Q: What does DFT (PBE) give for a F substitutional on O in orthorhombic disilicon dinitride oxide (Si2N2O) (Cmc2_1) (1 in 6)?
A: The net spin moment of the cell is 1 μB and the largest spin moment on one atom is 0.151 μB.

Task: estimate the PBE+D3(BJ) result for Al substituting for Sn in SnSi3C4 (P-43m) (1 in 8) (remark: doubtful).
Answer: net spin moment of the cell 0.992 μB

Task: estimate the r²SCAN+D3(BJ) result for a neutral Si vacancy (4-fold site) in GeSi2N4 (Imma) (56-atom cell).
Answer: net spin moment of the cell 3.952 μB and largest spin moment on one atom 0.504 μB

Task: estimate the DFT (LDA) result for a neutral Al vacancy (site 4 of 5) in monoclinic ordered AlP0.2As0.8 (Cm) (30-atom cell) (remark: doubtful).
Answer: net spin moment of the cell 0.998 μB

Task: estimate the DFT (PBEsol) result for a Co substitutional on Ca (4-fold site) in orthorhombic dicalcium silicide (1 in 16) (remark: doubtful: the moment doesn't fit the electron count, so bands are partly filled on this k-mesh).
Answer: net spin moment of the cell 2.852 μB and largest spin moment on one atom 1.603 μB

Task: estimate the HSEsol result for a C substitutional on N (next to 4 Ga) in trigonal ordered In0.5Ga0.5N (P3m1) (under +2.4% of biaxial strain in the (0001) plane (on the ordered crystal's own axes), 6.25% C) (remark: doubtful).
Answer: net spin moment of the cell 0.000 μB and largest spin moment on one atom 0.000 μB

Task: estimate the r²SCAN+rVV10 result for a neutral Cl vacancy in rhombohedral chromium trichloride (32-atom cell) (remark: doubtful).
Answer: net spin moment of the cell 0.049 μB and largest spin moment on one atom 3.022 μB

Task: estimate the DFT (PBEsol) result for a Hg substitutional on Li in LiNbO3-type lithium tantalate (1 in 14).
Answer: net spin moment of the cell 1 μB and largest spin moment on one atom 0.393 μB

Q: What does rSCAN give for an In substitutional on Si in tetragonal ordered Ge0.5Si0.5O2 (I-4) (1 in 5)?
A: The net spin moment of the cell is 1 μB and the largest spin moment on one atom is 0.172 μB.

Q: What does DFT (r2SCAN) give for N substituting for O (site 1 of 5) in In2GeSiO7 (Cm) (1 in 21)?
A: The net spin moment of the cell is 1.002 μB.

Q: What does DFT (PBEsol) give for a neutral Mn-on-Ni antisite in orthorhombic NiMnF4 (Cmmm) (24-atom cell)?
A: The net spin moment of the cell is 9 μB and the largest spin moment on one atom is 4.038 μB.

Q: What does LAK give for a neutral As vacancy (next to 6 Ag and 3 Ca) in trigonal AgCaAs (P31m) (27-atom cell) (remark: doubtful)?
A: The net spin moment of the cell is 0.111 μB and the largest spin moment on one atom is 0.003 μB.

Task: estimate the DFT (PBE) result for a neutral Mg vacancy (site 2 of 2) in tetragonal Mg2GeSiN4 (I-4) (40-atom cell).
Answer: net spin moment of the cell 2 μB and largest spin moment on one atom 0.346 μB

Q: What does DFT (LDA) give for a neutral In vacancy in hexagonal indium(III) nitride (36-atom cell)?
A: The net spin moment of the cell is 2.985 μB and the largest spin moment on one atom is 0.745 μB.

Q: What does PBE+D3(BJ) give for a neutral Mg vacancy in calcite-type magnesium carbonate (40-atom cell)?
A: The net spin moment of the cell is 2 μB and the largest spin moment on one atom is 0.105 μB.

Q: What does DFT (r2SCAN) give for a Bi substitutional on Ge in orthorhombic ordered Ge0.25Si0.75O2 (Immm) (1 in 4) (remark: doubtful)?
A: The net spin moment of the cell is 1 μB.